Relaxed structures from a DFT study of Al on Si's site near the interface of SiO2 on the polar faces of Al0.25Ga0.75N

They can include metastable forms and reference structures, such as a clean host or a free molecule. Learned potentials proposed many of the starting structures, and made any amorphous part.

A periodic cell (Al21Ga59H6N75O73Si32, charge +1), relaxed in HSE06:
266
Lattice="11.4786 0 0 -0.4415 11.4701 0 0.8757 -0.6175 24.9292" pbc="T T T"
N 8.492 7.16 0.485
N 2.299 8.81 0.47
N 4.615 11.038 0.608
N 9.399 4.135 0.701
N 3.29 5.688 0.739
N 0.16 6.42 0.725
N 5.417 7.903 0.706
N 6.237 4.867 0.765
N 1.878 0.391 0.89
N 7.218 1.877 0.892
N 1.028 3.366 0.874
N 10.752 9.537 0.862
N 7.772 10.292 0.863
N 10.364 1.114 0.956
N 4.127 2.667 0.979
Ga 10.289 7.686 1.241
Ga 4.089 9.272 1.23
Ga 3.739 0.82 1.334
Ga 8.025 5.388 1.256
Ga 1.918 7.005 1.284
Ga 7.214 8.482 1.315
Al 1.049 10.038 1.292
Ga 6.784 0.056 1.366
Ga 9.004 2.372 1.424
Ga 2.781 3.946 1.444
Ga 11.15 4.673 1.355
Al 5.013 6.144 1.391
Al 9.48 10.829 1.441
Al 0.587 1.628 1.478
Ga 5.903 3.144 1.516
N 10.264 7.685 3.224
N 4.097 9.192 3.236
N 1.093 9.948 3.217
N 6.764 0.054 3.319
N 3.717 0.82 3.307
N 0.617 1.61 3.343
N 11.159 4.658 3.303
N 8.027 5.418 3.252
N 4.995 6.183 3.294
N 1.961 6.977 3.274
N 7.152 8.448 3.267
N 9.435 10.76 3.319
N 8.963 2.375 3.368
N 5.899 3.172 3.43
N 2.797 3.964 3.381
Ga 1.939 0.291 3.883
Ga 10.311 1.088 3.932
Ga 9.381 4.178 3.933
Al 6.311 4.942 3.927
Al 3.251 5.715 3.921
Ga 0.153 6.447 3.885
Ga 8.505 7.187 3.901
Al 5.415 7.953 3.868
Al 2.373 8.721 3.89
Ga 10.769 9.464 3.864
Ga 7.651 10.238 3.917
Ga 4.564 10.984 3.924
Ga 7.2 1.839 3.975
Ga 4.111 2.621 3.954
Ga 1.018 3.404 3.956
N 1.921 0.295 5.836
N 6.313 4.931 5.827
N 3.216 5.713 5.83
N 5.404 7.983 5.783
N 2.388 8.689 5.825
N 10.755 9.463 5.821
N 10.301 1.067 5.873
N 7.178 1.798 5.915
N 4.098 2.605 5.899
N 0.978 3.403 5.891
N 9.427 4.173 5.886
N 0.169 6.407 5.869
N 8.511 7.202 5.861
N 7.61 10.264 5.88
N 4.583 10.964 5.895
Al 1.907 6.933 6.434
Al 4.128 9.207 6.442
Ga 1.036 9.982 6.442
Ga 9.416 10.735 6.447
Al 6.753 0.043 6.477
Ga 3.684 0.796 6.475
Ga 0.596 1.58 6.465
Ga 8.968 2.356 6.457
Ga 5.882 3.144 6.485
Ga 2.764 3.912 6.456
Al 11.166 4.652 6.463
Ga 8.066 5.42 6.52
Ga 4.998 6.206 6.495
Ga 10.289 7.694 6.469
Ga 7.162 8.463 6.492
N 6.747 0.057 8.378
N 3.649 0.826 8.445
N 0.621 1.528 8.415
N 8.961 2.338 8.384
N 5.844 3.175 8.446
N 2.79 3.861 8.398
N 11.16 4.609 8.358
N 1.901 6.9 8.355
N 10.259 7.705 8.432
N 4.161 9.174 8.36
N 1.038 10.029 8.412
N 9.421 10.712 8.395
N 8.018 5.391 8.481
N 5.044 6.196 8.494
N 7.117 8.429 8.465
Al 4.099 2.623 8.933
Ga 2.364 8.71 8.898
Al 1.916 0.303 9.005
Ga 10.286 1.051 8.967
Ga 7.191 1.859 9.013
Ga 1.013 3.333 9.035
Ga 9.392 4.112 9.03
Ga 3.267 5.623 9.017
Ga 0.09 6.391 8.964
Ga 7.637 10.228 8.994
Ga 4.553 10.979 8.995
Al 6.298 4.899 9.122
Ga 8.485 7.187 9.107
Al 5.406 7.955 9.141
Ga 10.756 9.475 9.066
N 4.064 2.65 10.786
N 2.336 8.627 10.836
N 10.273 1.058 10.883
N 0.137 6.389 10.924
N 7.665 10.235 10.918
N 1.932 0.303 10.955
N 7.242 1.863 10.96
N 0.972 3.242 10.991
N 9.402 4.056 10.96
N 3.192 5.653 11.006
N 4.514 10.958 10.998
N 6.286 4.88 11.082
Al 1.87 6.887 11.123
N 8.499 7.183 11.063
N 5.323 8.027 11.139
N 10.799 9.499 11.088
Ga 3.727 0.894 11.341
Ga 6.769 0.07 11.509
Al 0.525 1.471 11.54
Ga 9.406 10.766 11.505
Al 8.996 2.306 11.559
Ga 5.81 3.032 11.572
Ga 2.736 3.826 11.646
Ga 11.175 4.575 11.554
Ga 8.11 5.35 11.64
Al 3.918 9.272 11.64
Ga 1.151 9.973 11.552
Ga 10.3 7.673 11.723
Ga 7.186 8.501 11.698
Ga 4.95 6.167 11.773
O 5.19 2.106 13.086
O 2.676 9.676 13.084
O 11.718 0.886 13.166
H 2.754 3.746 13.175
O 6.954 -0.06 13.277
O 9.337 2.118 13.263
H 10.486 7.678 13.253
O 11.233 4.818 13.388
O 8.561 5.195 13.435
O 7.491 8.909 13.467
O 4.958 6.016 13.604
O 9.073 11.012 13.767
Si 10.306 1.027 13.934
Si 7.475 10.404 14.05
Si 9.95 5.253 14.189
Si 5.298 2.429 14.657
O 6.445 3.63 14.723
O 3.509 7.841 14.718
Si 3.063 9.379 14.682
O 4.313 10.365 14.853
Si 4.167 6.387 14.951
O 3.825 2.881 15.165
O 2.92 5.354 15.197
O 10.151 6.49 15.203
O 9.892 3.904 15.423
O 10.672 1.439 15.471
O 1.141 3.316 15.502
O 5.767 1.215 15.61
O 6.876 10.513 15.562
O 7.691 6.024 15.728
Si 5.811 -0.39 15.849
Si 2.684 3.855 15.755
Si 7.24 4.47 15.822
O 1.94 9.569 15.822
Si 11.209 2.827 16.081
O 8.733 3.659 16.252
O 5.085 6.424 16.313
Si 8.986 6.897 16.256
O 8.81 8.492 16.39
O 11.045 9.823 16.686
O 6.37 4.327 17.169
Si 1.069 9.453 17.194
O 2.859 3.837 17.336
Si 9.586 9.567 17.344
O 4.841 10.678 17.312
O 10.916 3.032 17.614
O 8.688 10.876 17.601
Si 5.692 5.746 17.681
O 9.399 6.349 17.705
O 1.109 7.981 17.919
Al 9.328 3.125 18.308
O 1.581 10.563 18.27
O 6.898 6.463 18.506
Si 3.125 4.601 18.719
O 4.471 5.499 18.674
O 8.705 1.657 18.802
O 9.912 9.012 18.828
Si 5.384 -0.455 18.896
Si 8.477 0.099 18.947
O 1.875 5.587 18.974
Si 8.412 5.976 18.951
O 4.573 0.93 19.149
O 8.596 4.404 19.142
O 6.934 -0.222 19.151
Si 1.401 7.102 19.285
Si 1.755 -0.348 19.785
O 3.398 3.424 19.763
O 4.421 9.741 19.767
O 2.173 1.189 19.996
O 2.624 7.825 20.034
Si 3.646 1.871 20.1
O 11.239 10.955 20.121
O 11.575 6.917 20.246
Si 10.002 9.933 20.174
O 8.886 6.756 20.269
O 8.72 10.886 20.254
Si 3.281 9.118 20.743
O 2.148 10.264 20.863
Si 10.212 7.23 21.064
O 10.154 8.828 21.324
O 4.383 1.941 21.525
O 5.787 -0.25 22.11
O 3.658 8.657 22.258
O 10.095 6.495 22.532
Si 5.253 1.165 22.622
O 5.367 4.194 23.244
O 6.143 8.623 23.196
O 11.465 4.296 23.299
O 1.582 7.29 23.258
O 6.442 1.931 23.414
O 10.218 1.916 23.389
O 8.786 4.104 23.403
O 2.764 4.675 23.363
O 7.399 6.249 23.405
O 1.547 0.851 23.532
Ga 6.016 10.363 23.541
O 8.201 -0.576 23.599
O 4.671 6.599 23.568
O 8.734 8.325 23.56
Si 2.72 8.358 23.571
O 4.121 0.653 23.744
Ga 7.025 3.709 23.744
Ga 1.209 5.554 23.699
Si 8.956 6.739 23.668
O 2.027 9.84 23.706
O 10.334 10.339 23.678
Si 10.212 3.457 23.813
Ga 11.279 0.584 23.906
Si 4.21 5.059 23.866
Si 6.148 7.217 23.859
Si 8.859 9.841 24.026
Si 2.722 -0.075 24.059
H 8.053 1.23 24.798
H 1.934 2.726 24.779
H 11.575 9.02 24.772
H 5.097 2.085 24.896

A periodic cell (Al41Ga118H12N150O146Si65, charge +1), relaxed in HSE06:
532
Lattice="11.0371 11.4701 0 -11.9201 11.4701 0 0.8757 -0.6175 24.9292" pbc="T T T"
N -2.978 7.183 0.486
N -9.172 8.835 0.464
N 2.305 8.842 0.457
N -3.422 18.655 0.487
N -6.851 11.062 0.603
N 4.622 11.068 0.6
N -2.072 4.159 0.693
N 3.298 5.717 0.731
N 0.167 6.448 0.716
N -6.052 7.931 0.699
N 5.424 7.934 0.701
N -2.514 15.632 0.699
N 2.856 17.185 0.734
N -0.276 17.916 0.723
N -5.676 16.365 0.762
N 5.802 16.364 0.754
N -1.104 1.138 0.947
N 1.038 3.393 0.863
N -0.718 9.567 0.853
N -3.693 10.321 0.857
N 7.781 10.32 0.858
N -10.034 11.884 0.887
N 1.445 11.89 0.877
N -1.548 12.609 0.945
N -4.693 13.375 0.887
N 6.785 13.375 0.881
N 0.594 14.866 0.867
N -1.161 21.033 0.857
N -7.783 14.165 0.972
N 3.694 14.165 0.966
Ga -3.446 5.411 1.249
Ga -1.181 7.715 1.235
Ga -7.38 9.298 1.226
Ga 4.096 9.303 1.223
Ga -1.624 19.183 1.241
Ga -0.321 4.7 1.344
Ga 1.925 7.035 1.273
Ga -4.255 8.51 1.309
Ga 7.221 8.511 1.314
Al -10.422 10.063 1.29
Al 1.057 10.068 1.286
Ga -8.17 12.317 1.325
Ga 3.305 12.319 1.328
Ga -3.888 16.884 1.257
Ga 1.484 18.501 1.282
Ga -2.465 2.397 1.415
Ga 2.79 3.974 1.435
Al 5.021 6.174 1.386
Al -1.989 10.857 1.441
Al 9.488 10.855 1.439
Ga -5.124 11.554 1.361
Ga 6.351 11.556 1.359
Ga -2.907 13.868 1.42
Ga 2.349 15.443 1.439
Ga -0.763 16.17 1.355
Al 4.581 17.642 1.384
Al 0.596 1.655 1.47
Al 0.153 13.126 1.469
Ga -6.008 14.642 1.514
Ga 5.469 14.642 1.507
N -3.443 5.45 3.241
N -1.204 7.721 3.215
N -7.372 9.224 3.23
N 4.108 9.227 3.227
N 1.104 9.983 3.206
N -1.646 19.186 3.222
N 0.661 21.448 3.211
N 0.627 1.642 3.333
N -0.309 4.691 3.29
N 5.007 6.218 3.287
N 1.973 7.013 3.261
N -4.318 8.483 3.259
N 7.162 8.481 3.264
N -2.033 10.795 3.315
N 9.445 10.791 3.315
N -5.145 11.557 3.312
N 6.333 11.556 3.31
N -8.192 12.322 3.298
N 3.286 12.324 3.298
N 0.186 13.114 3.333
N -0.751 16.161 3.3
N -3.884 16.921 3.25
N 4.564 17.686 3.286
N 1.53 18.479 3.269
N 2.808 3.997 3.369
N -2.945 13.877 3.363
N 8.532 13.875 3.357
N -6.01 14.675 3.426
N 5.468 14.674 3.419
N 2.366 15.467 3.374
Ga 1.029 3.437 3.946
Ga -2.087 4.21 3.923
Al 3.262 5.749 3.911
Ga 0.165 6.481 3.873
Ga -2.964 7.22 3.89
Al -6.053 7.986 3.864
Al 5.424 7.987 3.867
Al 2.385 8.758 3.883
Ga -0.695 9.5 3.859
Ga -3.817 10.271 3.913
Ga 7.66 10.271 3.916
Ga -6.904 11.017 3.92
Ga 4.574 11.018 3.921
Ga -9.97 11.794 3.877
Ga 1.509 11.797 3.88
Ga -1.596 12.593 3.931
Ga 9.881 12.59 3.926
Ga -7.799 14.124 3.949
Ga -2.529 15.681 3.933
Al -5.599 16.446 3.925
Al 5.88 16.444 3.92
Al 2.82 17.218 3.917
Ga -0.278 17.95 3.885
Ga -3.406 18.691 3.902
Al 1.942 20.224 3.889
Ga -1.14 20.966 3.864
Ga -4.709 13.342 3.973
Ga 6.768 13.341 3.97
Ga 3.681 14.125 3.95
Ga 0.588 14.906 3.954
N 3.231 5.751 5.815
N 0.184 6.447 5.849
N -2.957 7.241 5.844
N -6.063 8.02 5.777
N 5.415 8.022 5.78
N 2.403 8.733 5.812
N -0.705 9.508 5.811
N -9.986 11.801 5.826
N 1.495 11.806 5.828
N -5.596 16.44 5.824
N 5.884 16.438 5.817
N 2.788 17.221 5.824
N 1.959 20.197 5.82
N -1.152 20.969 5.817
N 0.993 3.439 5.877
N -2.039 4.209 5.871
N -3.855 10.303 5.873
N 7.621 10.302 5.876
N -6.883 11.001 5.888
N 4.597 11.003 5.888
N -1.603 12.579 5.869
N 9.872 12.573 5.863
N -4.729 13.306 5.91
N 6.747 13.304 5.906
N -7.809 14.112 5.89
N 3.671 14.115 5.892
N 0.55 14.91 5.888
N -2.481 15.681 5.883
N -0.259 17.914 5.866
N -3.397 18.71 5.861
Ga 2.777 3.953 6.449
Al -0.298 4.691 6.446
Al 1.924 6.977 6.417
Ga -1.178 7.737 6.449
Al -7.337 9.245 6.441
Al 4.141 9.248 6.446
Ga 1.055 10.025 6.446
Ga -2.049 10.776 6.442
Ga 9.428 10.772 6.445
Ga 8.538 13.862 6.449
Al 1.48 18.442 6.433
Ga 0.607 21.491 6.444
Ga 0.61 1.617 6.459
Ga -3.399 5.459 6.51
Ga 5.007 6.244 6.496
Ga -4.303 8.501 6.487
Ga 7.172 8.502 6.495
Al -5.155 11.551 6.475
Al 6.323 11.551 6.48
Ga -8.225 12.303 6.472
Ga 3.257 12.305 6.474
Ga 0.172 13.087 6.47
Ga -2.939 13.864 6.457
Ga -6.027 14.651 6.483
Ga 5.455 14.653 6.484
Ga 2.337 15.421 6.455
Al -0.741 16.16 6.463
Ga -3.844 16.928 6.52
Ga 4.572 17.712 6.494
Ga -1.618 19.203 6.472
N -0.299 4.657 8.331
N 1.925 6.952 8.323
N 0.637 1.568 8.402
N 2.806 3.907 8.386
N -1.209 7.76 8.398
N -7.304 9.217 8.356
N 4.176 9.22 8.362
N 1.063 10.081 8.414
N -2.044 10.762 8.384
N 9.435 10.75 8.386
N -5.162 11.569 8.373
N 6.318 11.567 8.378
N -8.258 12.339 8.435
N 3.228 12.345 8.434
N 0.202 13.039 8.419
N -2.944 13.85 8.381
N 8.532 13.845 8.37
N -6.062 14.686 8.441
N 5.421 14.689 8.441
N 2.363 15.377 8.394
N -0.746 16.122 8.356
N 1.476 18.413 8.35
N -1.645 19.217 8.433
N 0.611 21.544 8.412
N -3.444 5.436 8.464
N 5.052 6.239 8.493
N -4.347 8.472 8.454
N 7.129 8.47 8.465
N -3.892 16.901 8.48
N 4.622 17.707 8.49
Ga 0.11 6.452 8.926
Ga 2.38 8.75 8.905
Al -7.811 14.136 8.928
Al 3.674 14.136 8.933
Ga 1.936 20.225 8.899
Ga 1.026 3.378 9.021
Ga -2.066 4.155 9.008
Ga 3.268 5.672 9.019
Ga -3.827 10.271 8.986
Ga 7.653 10.271 8.998
Ga -6.916 11.024 8.998
Ga 4.561 11.028 9.012
Al -9.988 11.82 9.012
Al 1.509 11.826 9.027
Ga -1.615 12.565 8.967
Ga 9.859 12.56 8.961
Ga -4.716 13.37 9.012
Ga 6.764 13.371 9.013
Ga 0.589 14.848 9.037
Ga -2.515 15.624 9.029
Ga 2.845 17.138 9.018
Ga -0.334 17.905 8.965
Ga -2.97 7.229 9.098
Al -6.055 7.997 9.138
Al 5.417 7.997 9.146
Ga -0.706 9.522 9.052
Al -5.616 16.411 9.122
Al 5.882 16.411 9.128
Ga -3.421 18.698 9.106
Ga -1.151 20.992 9.075
N 0.145 6.474 10.85
N 2.354 8.674 10.846
N -7.842 14.167 10.775
N 3.64 14.181 10.775
N 1.91 20.145 10.834
N -2.048 4.091 10.919
N -3.797 10.283 10.907
N 7.688 10.274 10.918
N -1.626 12.579 10.88
N 9.848 12.567 10.865
N -0.283 17.904 10.924
N 0.986 3.29 10.966
N 3.189 5.702 11.006
N -2.952 7.234 11.043
N -6.953 11.005 10.998
N 4.529 11.008 11.004
N -9.967 11.825 10.959
N 1.539 11.838 10.981
N -4.664 13.376 10.958
N 6.81 13.373 10.962
N 0.546 14.763 10.992
N -2.506 15.57 10.957
N 2.775 17.178 11.004
N -6.137 8.073 11.129
N 5.335 8.065 11.144
N -0.661 9.563 11.055
N -5.631 16.391 11.084
N 5.878 16.39 11.089
Al 1.449 18.406 11.128
N -3.404 18.69 11.058
N -1.104 21.017 11.093
Al 1.864 6.937 11.156
Ga -8.172 12.42 11.372
Ga 3.347 12.444 11.448
Al 0.533 1.526 11.535
Ga -0.284 4.656 11.507
Ga 1.162 10.03 11.526
Ga -2.054 10.811 11.489
Ga 9.423 10.819 11.54
Ga -5.136 11.58 11.508
Ga 6.348 11.575 11.508
Al 0.107 12.988 11.545
Al 8.576 13.827 11.539
Ga 2.736 3.868 11.644
Al -7.544 9.316 11.633
Ga -10.31 10.026 11.565
Al -2.909 13.819 11.557
Ga -6.104 14.539 11.567
Ga 5.382 14.543 11.572
Ga 2.315 15.352 11.637
Ga -0.733 16.093 11.553
Ga -3.806 16.861 11.633
Ga -3.313 5.394 11.662
Ga -1.153 7.72 11.728
Ga -4.264 8.536 11.68
Ga 7.201 8.537 11.692
Al 3.936 9.323 11.657
Ga -1.604 19.191 11.721
Ga 4.946 6.205 11.785
Ga 4.546 17.681 11.779
O 4.652 13.503 13.04
O -8.817 9.729 13.08
O 2.735 9.704 13.11
O -6.738 13.56 13.062
O 0.238 0.938 13.155
H 2.793 3.743 13.166
O -0.076 5.12 13.242
H -0.936 7.844 13.245
O -0.194 12.402 13.167
O 8.88 13.601 13.23
H 2.332 15.286 13.165
O -4.954 11.435 13.274
O 6.488 11.398 13.277
O -2.578 13.625 13.261
H -1.424 19.186 13.252
O -2.759 5.242 13.373
O -3.966 8.937 13.445
O -0.701 16.342 13.386
O -3.38 16.689 13.431
O 7.525 8.922 13.461
O 4.929 6.032 13.617
O 4.579 17.542 13.607
O 9.083 11.04 13.706
O -2.397 11.05 13.771
Si -1.608 12.534 13.934
Si 9.862 12.55 13.936
Si -3.99 10.424 14.04
Si 7.498 10.423 14.032
Si -1.37 5.216 14.181
Si -1.991 16.761 14.184
Si 4.773 13.786 14.644
Si -6.625 13.869 14.643
O 3.276 7.694 14.703
O -7.993 7.854 14.663
Si 3.039 9.279 14.694
Si -8.433 9.395 14.674
O -5.506 15.103 14.702
O 5.972 14.889 14.805
O 4.429 10.033 14.941
O -7.176 10.371 14.856
Si 4.087 6.321 14.958
Si 3.786 17.912 14.954
O 3.305 14.294 15.128
O -1.276 3.983 15.219
O 2.921 5.216 15.213
O -1.35 6.527 15.165
O -8.106 14.239 15.168
O 2.575 16.836 15.208
O -1.806 18.004 15.195
O -2.042 15.415 15.414
O -0.845 1.438 15.473
O -4.603 10.491 15.547
O -1.238 12.957 15.467
O 0.688 14.871 15.494
O 6.942 10.536 15.558
O 5.113 12.506 15.555
O -6.1 12.675 15.59
O 1.186 3.162 15.708
Si 2.258 15.346 15.746
O -4.261 17.508 15.722
Si 2.695 3.735 15.824
O -9.556 9.568 15.82
O 1.911 9.585 15.81
Si -6.1 11.073 15.841
Si -4.71 15.95 15.798
O -3.688 5.578 15.907
Si 5.388 10.948 15.861
Si -0.393 2.919 16.012
Si -0.71 14.353 16.071
Si 6.711 15.543 16.097
O -3.21 15.139 16.222
O 5.016 6.428 16.323
O -6.35 6.594 16.321
Si -2.494 6.662 16.279
Si -2.968 18.38 16.262
O 8.769 8.501 16.432
O -2.799 8.259 16.489
O -0.523 9.658 16.631
O -0.905 21.293 16.696
O 7.722 14.483 16.775
O -5.579 15.807 17.145
Si 1.001 9.413 17.156
O 5.511 15.748 17.171
Si 0.604 20.926 17.191
Si -1.972 9.385 17.328
O -6.64 10.695 17.308
O 2.419 15.336 17.328
O 3.021 3.793 17.383
Si 9.561 9.579 17.369
O 4.945 10.595 17.363
O -0.832 3.034 17.578
O -2.848 10.72 17.573
O -1.014 14.547 17.604
Si 5.67 5.753 17.674
O -1.984 6.203 17.744
O 8.671 10.894 17.663
Si 5.18 17.251 17.667
O -2.532 17.798 17.693
O 1.119 7.961 17.911
O 0.647 19.453 17.916
Si -2.38 2.996 18.109
O 1.463 10.564 18.22
O -9.925 10.564 18.272
Al -2.616 14.57 18.266
O -4.542 6.297 18.505
O 6.899 6.463 18.481
O 4.505 5.509 18.734
O -3.182 13.052 18.68
Si 2.672 16.111 18.707
O 3.93 17.134 18.672
Si 3.164 4.598 18.752
O -1.566 8.93 18.832
O -2.023 20.479 18.846
Si -3.022 5.818 18.927
Si -6.549 11.029 18.892
Si 4.971 11.029 18.918
Si -3.449 11.503 18.887
Si -3.522 17.417 18.935
O 1.9 5.58 18.954
Si 8.058 11.585 19.021
O 8.444 13.137 18.975
O 1.378 17.04 18.981
O -2.856 4.213 19.076
O 4.076 12.371 19.107
O -3.359 15.838 19.115
O -4.999 11.255 19.155
O 6.49 11.428 19.202
O -7.358 12.415 19.155
Si 1.422 7.092 19.274
Si 0.938 18.566 19.278
Si 1.283 11.115 19.748
O 2.979 14.909 19.725
O 3.384 3.441 19.833
O 4.492 9.743 19.798
O -7.083 9.753 19.757
Si -10.188 11.126 19.785
O 2.162 1.19 20.002
O 2.652 7.83 20.01
O 1.691 12.666 19.95
O 2.158 19.294 20.032
O 11.215 10.956 20.134
Si -8.288 13.347 20.114
Si 3.173 13.343 20.055
Si -1.493 9.875 20.157
Si 9.995 9.915 20.198
O -2.761 10.849 20.208
O -0.244 10.887 20.168
O -0.362 18.384 20.245
O -2.546 6.545 20.278
O 0.133 6.913 20.264
O 8.689 10.837 20.312
O -3.041 18.185 20.263
Si -8.218 9.12 20.731
Si 3.306 9.124 20.721
O 2.185 10.284 20.793
O -9.356 10.261 20.86
Si -1.262 7.164 21.049
Si -1.723 18.679 21.059
O -1.407 8.758 21.304
O -1.775 20.274 21.337
O -7.545 13.404 21.538
O 3.921 13.398 21.481
O -6.118 11.233 22.109
O 5.346 11.237 22.104
O -7.826 8.668 22.246
O 3.656 8.674 22.246
O -1.833 17.962 22.536
O -1.365 6.492 22.553
Si -6.656 12.644 22.624
Si 4.804 12.657 22.593
O 5.37 4.213 23.24
O -5.326 8.642 23.182
O 6.15 8.651 23.191
O 4.926 15.688 23.235
O 0.003 4.303 23.297
O 1.579 7.32 23.256
O -0.446 15.782 23.297
O 1.137 18.784 23.26
O -1.255 1.931 23.388
O -2.687 4.116 23.395
O 2.77 4.708 23.355
O -4.069 6.267 23.403
O 7.402 6.271 23.406
O -5.469 13.421 23.41
O -1.701 13.408 23.389
O 5.996 13.429 23.376
O -3.131 15.592 23.402
O 2.327 16.173 23.359
O 1.56 0.873 23.526
Ga -5.449 10.379 23.54
Ga 6.022 10.392 23.537
O 1.107 12.352 23.524
O 4.682 6.623 23.559
O -2.738 8.341 23.57
O 8.741 8.345 23.564
Si 2.719 8.388 23.559
O -3.707 10.914 23.594
O 7.767 10.917 23.593
O 4.239 18.093 23.563
Si 2.281 19.849 23.566
Ga 1.21 5.58 23.689
Si -2.512 6.757 23.672
O -9.446 9.861 23.702
O 2.031 9.874 23.684
O -1.134 10.357 23.653
O 10.341 10.36 23.663
O 3.68 12.159 23.729
Ga -4.891 15.201 23.742
Ga 6.587 15.2 23.73
Ga 0.77 17.047 23.698
Si -2.962 18.229 23.674
Si -1.259 3.474 23.805
O -7.781 12.129 23.753
Si -1.703 14.949 23.812
Ga -0.187 0.603 23.898
Si 4.217 5.085 23.859
Si -5.32 7.24 23.852
Si 6.154 7.246 23.855
Ga -0.638 12.073 23.894
Si 3.774 16.555 23.861
Si -2.607 9.861 24.018
Si 8.867 9.864 24.02
Si 2.285 11.427 24.047
Si -9.188 11.415 24.058
H 1.943 2.753 24.769
H 0.103 9.051 24.764
H -3.858 12.73 24.793
H 7.624 12.726 24.787
H 1.499 14.228 24.773
H -0.338 20.514 24.767
H -6.809 13.584 24.889
H 4.66 13.581 24.882
